First-principles data

Within HSE06 on r²SCAN geometries, SiGe (F-43m) with Se on 1.56% of the Si sites (3.7×10²⁰ cm⁻³) (ordered alloy, periodic array of neutral dopants, at the undoped r2SCAN lattice, site symmetry -43m, no spin-orbit coupling) (remark: not checked against measurements; its carriers are neither clearly free nor bound) is found to have a calculated gap between the doped cell's filled and empty bands (at the sampled k-points) of 0.177 eV.

3C-SiC (F-43m) with V on 3.12% of the Si sites (1.5×10²¹ cm⁻³) (periodic array of neutral dopants, at the undoped r2SCAN lattice, site symmetry -42m, no spin-orbit coupling) was studied in TASK on r²SCAN geometries (remark: not checked against measurements; another form is close in energy, and other methods may prefer it; other states lie between the host-like edges), where its calculated gap between the doped cell's filled and empty bands (at the sampled k-points) equals 0.494 eV.